Calculations on the (001) Nb4N5 surface in No. 87 with RPBE yield a hydrogen adsorption energy calculated with the RPBE functional of 0.02 eV.

Calculations on the (001) surface of Ta2B in I4/mcm with RPBE yield a hydrogen adsorption energy calculated with the RPBE functional of -0.95 eV.

Calculations on the (001) MoGaAl surface in No. 141 with RPBE yield a hydrogen adsorption energy calculated with the RPBE functional of -0.19 eV.

With RPBE, we obtain for the (011) MnP-type NiSi surface (slab: large) a hydrogen adsorption energy calculated with the RPBE functional of -0.47 eV, a sulfur adsorption energy calculated with the RPBE functional of -0.88 eV and a RPBE adsorption energy of H relative to that of S of 0.41 eV.

Calculations on the (001) surface of Rh5In4Al in P2/m with RPBE yield a hydrogen adsorption energy calculated with the RPBE functional of -0.21 eV.

With RPBE, we obtain for the (010) MgHf2N3 surface in No. 62 (slab: large) a hydrogen adsorption energy calculated with the RPBE functional of -0.12 eV.

Calculations on the (01-14) La6AuTe5 surface in No. 164 with RPBE yield a hydrogen adsorption energy calculated with the RPBE functional of -0.31 eV.

Calculations on the (10-14) Ti2CN surface in No. 166 (slab: large) with RPBE yield a hydrogen adsorption energy calculated with the RPBE functional of 0.14 eV.

Calculations on the (110) surface of CsCl-type RuSi in Pm-3m (slab: large) with RPBE yield a hydrogen adsorption energy calculated with the RPBE functional of -0.06 eV.

With RPBE, we obtain for the (111) PtZn3 surface in No. 221 a hydrogen adsorption energy calculated with the RPBE functional of -0.03 eV.

With RPBE, we obtain for B20 CoSi (slab: large) a hydrogen adsorption energy calculated with the RPBE functional of -0.06 eV, a sulfur adsorption energy calculated with the RPBE functional of -0.98 eV and a RPBE adsorption energy of H relative to that of S of 0.91 eV.

Calculations on the (001) Pt10Au3Zn9 surface in No. 12 with RPBE yield a hydrogen adsorption energy calculated with the RPBE functional of -0.20 eV, a sulfur adsorption energy calculated with the RPBE functional of -0.38 eV and a RPBE adsorption energy of H relative to that of S of 0.19 eV.

Calculations on Na2Pd3P in P4332 with RPBE yield a hydrogen adsorption energy calculated with the RPBE functional of -0.91 eV.

With RPBE, we obtain for the (110) Mn2AuTe6 surface in No. 58 a hydrogen adsorption energy calculated with the RPBE functional of 0.42 eV, a RPBE adsorption energy of CO of -0.15 eV and a RPBE adsorption energy of H relative to that of CO of 0.57 eV.

Calculations on the (0001) LaAg2Cd8Tl surface in No. 166 with RPBE (remark: relaxed again to a volume 10% larger than its try's) yield a hydrogen adsorption energy calculated with the RPBE functional of 0.03 eV, a RPBE adsorption energy of CO of -0.61 eV and a RPBE adsorption energy of H relative to that of CO of 0.64 eV.

Calculations on the (001) ScHf8TiN12 surface in No. 8 with RPBE yield a hydrogen adsorption energy calculated with the RPBE functional of -0.54 eV.